Simulation summary

crystal & space group & system & theory & total magnetic moment per atom [μ_B/atom] \\
\hline
NaVPO$_{5}$ & No. 15 & spins ferromagnetic & LDA+U & 0.12 \\